Calculated properties

Calculations on the point defect P_O in monoclinic hafnium oxide in P2₁/c, no. 14 (3-coordinate O site, mean O–Hf bond length 2.08 Å, spin-only moments 1 μB (charge 0) and 0 μB (charge -1)) with DD-r2SCAN (remark: one charge is never the lowest (negative U)) yield an acceptor level (0/1-) above Ev of 3.75 eV and an acceptor level (0/1-) below Ec of 2.83 eV.
With DD-r2SCAN, we obtain for interstitial Ru in alpha-Al2O3 in R-3c (in its lowest form at each charge) (remark: not checked against measurements) a double donor level (2+/1+) above Ev of 6.45 eV, a pressure coefficient of the energy separation from the VBM up to the (+2/+1) level of 5 meV/GPa and a pressure coefficient of EC − ε(+2/+1) of 46 meV/GPa.
With r²SCAN, we obtain for the point defect P_Al in w-aluminum nitride (lowest-energy structure taken separately for each charge) (remark: not checked against measurements) a transition level (0/2-) above Ev of 4.11 eV, a pressure coefficient of the energy separation from the VBM up to the (0/-2) level of 24 meV/GPa and a pressure coefficient of EC − ε(0/-2) of 18 meV/GPa.
Calculations on a Vac_Si-N_C pair in 4H-silicon carbide in P6₃mc, no. 186 (lowest-energy structure taken separately for each charge) with r²SCAN (remark: not checked against measurements) yield a double acceptor level (1-/2-) above Ev of 1.96 eV, a pressure coefficient of the energy separation from the VBM up to the (-1/-2) level of 5 meV/GPa and a pressure coefficient of EC − ε(-1/-2) of -3 meV/GPa.
Calculations on the point defect Rh_W in 2H-tungsten disulfide with DD-RSH-CAM (remark: less sure for a partly filled d or f shell; a charge may not be stable; a lower state may be missing) yield a double acceptor level (1-/2-) above Ev of 1.52 eV and a double acceptor level (1-/2-) below Ec of 0.10 eV.
With G0W0@r2SCAN + r2SCAN relaxation energies, we obtain for Si on O's site in monoclinic ZrO2 in P21/c (on the 4e site with 3 Zr + 1 O neighbours at a mean 2.21 Å) (remark: an unsure finite-size correction; the host's gap may be too narrow; not converged with the cell's size; not checked against measurements) a transition level (6+/4+) above Ev of 2.85 eV and a transition level (4+/2+) above Ev of 3.43 eV.
With rev-vdW-DF2, we obtain for C on S's site beside a vacancy of S in the same plane in free-standing monolayer 2H-MoS2 (remark: such values missed their lab check) a double acceptor level (1-/2-) above Ev of 2.10 eV, a double acceptor level (1-/2-) below Ec of -0.37 eV and a charge-state transition energy E(-1/-2) on the absolute vacuum scale of -4.06 eV.
With HSE, we obtain for the point defect Y_Si in zinc-blende GeSi (ordered alloy, total magnetic moment 1 μB for q = 0 and 0 μB for q = -1) an acceptor level (0/1-) above Ev of 0.32 eV and an acceptor level (0/1-) below Ec of 0.77 eV.
With HISS, we obtain for vanadium (V, which isn't a vacancy) on Si's site in β-Si3N4 in P63/m (net spin 0 μB at charge +1 and 1 μB at charge 0) (remark: this method missed its lab check) a donor level (1+/0) above Ev of 1.15 eV and a donor level (1+/0) below Ec of 5.48 eV.
With dielectric-dependent range-separated hybrid r2SCAN, we obtain for the intralayer Se interstitial in freestanding monolayer 2H-WSe₂ under 2% biaxial compressive strain (remark: the same atoms are lower as another defect; such values missed their lab check) a double donor level (2+/1+) above Ev of 0.21 eV, a double donor level (2+/1+) below Ec of 2.46 eV, a charge-state transition energy E(+2/+1) on the absolute vacuum scale of -5.49 eV, a donor level (1+/0) above Ev of 1.09 eV, a donor level (1+/0) below Ec of 1.58 eV and a charge-state transition energy E(+1/0) on the absolute vacuum scale of -4.61 eV.
Calculations on interstitial P in h-BN in P63/mmc with r2SCAN+rVV10 with HSE06 band edges (remark: a lower state may be missing; the host's gap may be too narrow) yield a donor level (1+/0) above Ev of 1.92 eV, a donor level (1+/0) below Ec of 3.59 eV, an acceptor level (0/1-) above Ev of 2.90 eV, an acceptor level (0/1-) below Ec of 2.62 eV, a double acceptor level (1-/2-) above Ev of 4.95 eV and a double acceptor level (1-/2-) below Ec of 0.57 eV.
Calculations on the cross-layer V_Te–Mo_Te complex in freestanding single-layer 2H-MoTe₂ with r2SCAN+rVV10 + spin-orbit coupling (remark: such values missed their lab check) yield an acceptor level (0/1-) above Ev of 0.79 eV, an acceptor level (0/1-) below Ec of 0.24 eV, a charge-state transition energy E(0/-1) on the absolute vacuum scale of -4.15 eV, a double acceptor level (1-/2-) above Ev of 1.23 eV, a double acceptor level (1-/2-) below Ec of -0.19 eV and a charge-state transition energy E(-1/-2) on the absolute vacuum scale of -3.72 eV.
Calculations on the point defect O_N in wurtzite indium nitride with HSE06 + a hydrogenic model with r2SCAN's band mass (remark: an unsure finite-size correction; this method missed its lab check) yield a donor level (1+/0) above Ev of 0.68 eV and a donor level (1+/0) below Ec of 0.00 eV.
Calculations on a Vac_O-Mg_Si pair in α-quartz silica (lowest-energy structure taken separately for each charge) with HSE (remark: its two charges lie on unlike sites or axes; not checked against measurements) yield an acceptor level (0/1-) above Ev of 4.88 eV.
Calculations on N on O's site in amorphous In-Ga oxide (In:Ga = 3:1) (at an O site originally bonded to Ga at 1.85 Å, In at 2.17 Å, In at 2.31 Å, In at 2.32 Å) with r²SCAN (remark: a learned potential made the glass; not checked against measurements, and a related check on crystals missed; one site in one model; includes a lasting rearrangement of the glass) yield a transition level (1+/1-) above Ev of 0.77 eV.
Calculations on the point defect Mn_Ga in InGaZnO₄ (IGZO) in P2/m, no. 10 (cation-ordered cell, M = 4 μB at charge 0, M = 5 μB at charge -1) with HSE yield an acceptor level (0/1-) above Ev of 2.89 eV and an acceptor level (0/1-) below Ec of 0.13 eV.